## dried a-SiO₂ substrate with strained Si exposed at the surface and free OH at 1.4 groups/nm², methylsilane adsorbed, 1.45 nm² periodic slab model
HSE06-D3(BJ)//r²SCAN+rVV10 results
remark: not checked against measurements; one patch of a glass that a learned potential made; the slab has a lower form
adsorption energy of the intact molecule, negative when bound: -0.52 eV

## amorphous Si3N4 with 4.3 NH2 and 4.3 NH per nm², bis(ethylcyclopentadienyl)ruthenium adsorbed on a full inhibitor layer of HCOOH (bound by HCOOH + NH2* → CHO2* + NH3; 4.3 per nm²), less one molecule per cell,, 1.16 nm² cell
r²SCAN+rVV10 results
remark: not checked against measurements; crowded by its periodic images; one patch of a glass that a learned potential made; the slab has a lower form
adsorption energy of the intact molecule, negative when bound: -1.04 eV

## clean W(110) surface, (cyclopentadienyl)tris(dimethylamido)hafnium adsorbed on a full inhibitor layer of benzotriazole (bound by benzotriazole → C6H5N3*; 2.0 per nm²), less one molecule per cell,, 1.48 nm² periodic slab model
optB88-vdW//r²SCAN+rVV10 results
remark: not checked against measurements
adsorption energy of the intact molecule, negative when bound: -1.99 eV

## clean Ru(0001) surface, tetrakis(dimethylamido)titanium adsorbed on a full inhibitor layer of butanethiol (bound by BuSH → C4H9S* + ½ H2; 5.7 per nm²), 1.57 nm² periodic slab model
r²SCAN+rVV10 results
remark: not checked against measurements
adsorption energy of the intact molecule, negative when bound: -0.62 eV